Q: What does HSE06 ΔSCF on r2SCAN geometries give for an Al atom occupying a Ga lattice site paired with an Al atom occupying a Ga lattice site in InGaZnO4 (IGZO) in P2/m (Ga and Zn ordered in rows, charge 0, atom: O with 2 Al at 1.83 Å and 1 Zn at 2.02 Å, 1.8 Å from the defect) (remark: such values missed their lab check)?
A: The ΔEB(O 1s) relative to the same site in the perfect lattice is -0.08 eV and the O 1s BE shift referenced to the mean over O sites in the pristine host is 0.19 eV.

Q: What does r2SCAN ΔSCF on r2SCAN+rVV10 geometries give for an O atom (bonded to H and C, and to Ir of the surface; donating an H bond to O) of intact adsorbed MeOH on (111) surface of iridium with 25% of its fcc hollows occupied by oxygen in a 2×2 superstructure (adsorbed at a surface density of 0.98 × 10¹⁴ per cm²) (remark: not checked against measurements)?
A: The core-level O 1s binding-energy shift (relative to O bonded to H and C in gaseous MeOH, after adding the adsorbate-free surface's work function) is -0.38 eV, the initial-state part of the O 1s shift (relative to O bonded to H and C in gaseous MeOH, after adding the adsorbate-free surface's work function) is 2.96 eV and the final-state (screening) part of the O 1s shift (relative to O bonded to H and C in gaseous MeOH, after adding the adsorbate-free surface's work function) is -3.34 eV.

Task: estimate the HSE06 ΔSCF on r2SCAN geometries result for a Ga atom occupying a Sn lattice site paired with a Nb atom occupying a Sn lattice site in rutile tin dioxide in P4_2/mnm (charge 0, atom: O with 1 Nb at 1.92 Å, 1 Sn at 2.09 Å and 1 Ga at 2.17 Å, 1.9 Å from the defect) (remark: such values missed their lab check).
Answer: O 1s binding energy shift with respect to the pristine bulk -0.03 eV

Task: estimate the r2SCAN ΔSCF on r2SCAN+rVV10 geometries result for an O atom (in CHO2; bonded to H and C) of reacted HCOOH (split into CHO2 (on Rh) and H (on Rh)) on bare Rh(111) (coverage 1.01 per nm²) (remark: not checked against measurements; other products may be lower).
Answer: O 1s BE shift (adsorbate-free surface WF added, ref. O bound to H and C in HCOOH gas) -2.78 eV, initial-state part of the O 1s shift (relative to O bonded to H and C in gaseous HCOOH, after adding the adsorbate-free surface's work function) 0.47 eV and final-state (screening) part of the O 1s shift (relative to O bonded to H and C in gaseous HCOOH, after adding the adsorbate-free surface's work function) -3.25 eV

Task: estimate the PBEsol ΔSCF on r2SCAN+rVV10 geometries result for an O atom (bonded to C and Al; accepting an H bond from O; one of 2 alike) of intact adsorbed Al(OMe)3 on (101) surface of α-cristobalite SiO2 with a single-silanol density of 4.9 nm⁻² (adsorbed at a surface density of 0.61 × 10¹⁴ per cm²) (remark: not checked against measurements).
Answer: core-level O 1s binding-energy shift (relative to O bonded to C and Al in gaseous Al(OMe)3) -0.54 eV

Task: estimate the HSE06 ΔSCF on r2SCAN geometries result for an O atom (neighbours Ga at 1.84 Å (which has 4 O), In at 2.19 Å (6 O), In at 2.28 Å (6 O), Zn at 2.35 Å (5 O); 2.68 Å from the defect) at an O vacancy (charge +2; the missing O was bonded to 2 In and 1 Zn; nearest metals Zn at 2.2 Å, In at 2.3 Å, In at 2.7 Å, Zn at 3.2 Å and In at 3.3 Å) in In-Ga-Zn oxide (amorphous, 5:1:3 metal atomic ratio) (remark: not checked against measurements; a learned potential made the glass; without the cell's charged background, about 0.2 eV higher per unit of positive charge).
Answer: core-electron binding energy shift ΔCEBE of O 1s from the O mean in the defect-free film 0.43 eV

Q: What does PBEsol ΔSCF on HSE06 geometries give for an O atom (bonded to 1 Ga at 1.91 Å, 1 Hf at 2.09 Å and 2 In at 2.16 to 2.33 Å; 2.2 Å from the defect's centre; 1.1 Å into the amorphous In3GaZn2O8 from the interface) at an O vacancy (charge +2; 1.6 Å into the amorphous In3GaZn2O8 from the interface) in a stack of a-HfO2/a-In3GaZn2O8 stack (remark: atoms' shifts narrowly missed their lab check; one small model of the interface; includes a wider rearrangement of the stack)?
A: The O 1s chemical shift from the average binding energy in the bulk-like region of the amorphous In3GaZn2O8 in the absence of the defect is 0.86 eV, the initial-state contribution to the O 1s core-level shift relative to the mean line position inside defect-free amorphous In3GaZn2O8 is 0.78 eV and the core-hole screening part of the oxygen 1s XPS peak shift from the mean position inside the defect-free amorphous In3GaZn2O8 layer is 0.08 eV.

Task: estimate the r2SCAN ΔSCF result for an O atom (neighbours In at 2.06 Å (which has 5 O), In at 2.10 Å (5 O), In at 2.18 Å (5 O)) in amorphous In-Zn oxide (In:Zn = 5:1) (defect-free, quenched sample 2) (remark: not checked against measurements; a learned potential made the glass).
Answer: core-electron binding energy shift ΔCEBE of O 1s from the O mean in the defect-free film -0.22 eV